DFT results

CsAg<sub>2</sub>F<sub>6</sub> [P4/m] | DFT-r2SCAN | shear elastic modulus: 20 GPa | elastic modulus: 52 GPa
ZrNbO<sub>4</sub> [P-1] | DFT-r2SCAN | shear elastic modulus: 89 GPa | elastic modulus: 235 GPa
Sc2Co4SnGe [P4/mmm] | DFT-PBEsol | shear elastic modulus: 83 GPa | elastic modulus: 213 GPa
CrTiN<sub>2</sub> [R-3m] | DFT-r2SCAN | shear elastic modulus: 193.3 GPa | elastic modulus: 471 GPa
Zr<sub>2</sub>Nb<sub>6</sub>Fe<sub>11</sub> [P-6m2] | DFT-r2SCAN | shear elastic modulus: 83 GPa | elastic modulus: 211 GPa
Mn9Ga4Al3 [P4/mmm] | DFT-r2SCAN | shear elastic modulus: 68 GPa | elastic modulus: 156 GPa
Mn4AgAl3 [P4/mmm] | DFT-PBEsol | shear elastic modulus: 95 GPa | elastic modulus: 241 GPa
Mn<sub>4</sub>SiO<sub>10</sub> [P-42<sub>1</sub>m] | DFT-r2SCAN | shear elastic modulus: 140 GPa | elastic modulus: 357 GPa
Bi<sub>2</sub>HgO<sub>6</sub> [P4<sub>2</sub>/mnm] | DFT-r2SCAN | shear elastic modulus: 45 GPa | elastic modulus: 122 GPa
FeSbO<sub>4</sub> [I4<sub>1</sub>md] | r²SCAN+U | shear elastic modulus: 103 GPa | elastic modulus: 265 GPa
Cu20Zn3Be7O40 [P3m1] | DFT-r2SCAN | shear elastic modulus: 85 GPa | elastic modulus: 223 GPa
Li<sub>7</sub>Fe<sub>4</sub>Co<sub>4</sub>As<sub>8</sub> [Pmm2] | DFT-r2SCAN | shear elastic modulus: 31 GPa | elastic modulus: 75 GPa
Mo2CrSi2 [P4/mbm] | DFT-r2SCAN | shear elastic modulus: 119 GPa | elastic modulus: 298 GPa
Co3Ir [P63/mmc] | DFT-r2SCAN | shear elastic modulus: 87 GPa | elastic modulus: 233 GPa
ThVB<sub>4</sub> [Cmmm] | DFT-r2SCAN | shear elastic modulus: 192 GPa | elastic modulus: 442 GPa
Sc<sub>2</sub>WOs<sub>4</sub>IrB<sub>2</sub> [P4/mbm] | DFT-PBEsol | shear elastic modulus: 145 GPa | elastic modulus: 373 GPa
Co<sub>2</sub>Al [Pnma] | DFT-r2SCAN | shear elastic modulus: 69 GPa | elastic modulus: 181 GPa
NaOsSiO<sub>5</sub> [C2/c] | DFT-r2SCAN | shear elastic modulus: 67 GPa | elastic modulus: 169 GPa
Cu<sub>2</sub>V<sub>2</sub>O<sub>7</sub> [Fdd2] | r²SCAN+U | shear elastic modulus: 29 GPa | elastic modulus: 78 GPa
TiNb3Se6 [P6322] | r²SCAN+rVV10 | shear elastic modulus: 61 GPa | elastic modulus: 148 GPa
Hg<sub>3</sub>As<sub>4</sub>O<sub>12</sub>Cl<sub>2</sub> [P-1] | r²SCAN+rVV10 | shear elastic modulus: 26.5 GPa | elastic modulus: 66 GPa
Ti<sub>2</sub>Mn<sub>3</sub>Si [P6<sub>3</sub>/mmc] | DFT-PBEsol | shear elastic modulus: 109 GPa | elastic modulus: 282 GPa
CuMn<sub>4</sub>SbTe<sub>3</sub> [Cm] | r²SCAN+rVV10 | shear elastic modulus: 18 GPa | elastic modulus: 45 GPa
Cu<sub>2</sub>O(SeO<sub>4</sub>) [C2/c] | r²SCAN+U | shear elastic modulus: 36 GPa | elastic modulus: 97 GPa
W<sub>2</sub>Si [Fddd] | DFT-r2SCAN | shear elastic modulus: 162 GPa | elastic modulus: 412 GPa
corundum-type Ti<sub>2</sub>O<sub>3</sub> | DFT-r2SCAN | shear elastic modulus: 96.7 GPa | elastic modulus: 255 GPa [lab value: shear modulus 94.5 GPa]
Al5N6 [Imm2] | DFT-r2SCAN | shear elastic modulus: 44 GPa | elastic modulus: 115 GPa
CuNiGaS<sub>3</sub> [C222<sub>1</sub>] | DFT-r2SCAN | shear elastic modulus: 34 GPa | elastic modulus: 90 GPa
YFe<sub>2</sub>AlC [Cmcm] | DFT-r2SCAN | shear elastic modulus: 62 GPa | elastic modulus: 160 GPa
NaLi<sub>3</sub>Ca<sub>3</sub>B<sub>21</sub>AsF [P4/mmm] | r²SCAN+rVV10 | shear elastic modulus: 70 GPa | elastic modulus: 174 GPa
SiB<sub>2</sub>CS<sub>2</sub> [R3m] | r²SCAN+rVV10 | shear elastic modulus: 58 GPa | elastic modulus: 137 GPa
TaMoO<sub>4</sub> [I4<sub>1</sub>md] | DFT-r2SCAN | shear elastic modulus: 81 GPa | elastic modulus: 218 GPa